DFT results

At the r²SCAN level, Pt3Mg2Ca3 in #193 shows an absorptive part of the interband relative permittivity at 3 eV of 7.9 and an absorptive part of the interband relative permittivity at 5 eV of 4.3.